DFT results

ordered Mg0.125Zn0.875Se (space group F-43m), Be incorporated on the Zn sublattice (Be_Zn), ordered-alloy host, Wyckoff position 24g, coordinated by 4 Se atoms (mean bond length 2.46 Å) by HSE06 hybrid DFT -> r_min(Be–Se), charge state q = 0 2.26 Å, Be off-site displacement, q = 0 0.02 Å
hexagonal CdSe, Be incorporated on the Cd sublattice (Be_Cd) by DD-RSH-CAM -> r_min(Be–Se), charge state q = +2 2.19 Å, Be off-site displacement, q = +2 0.33 Å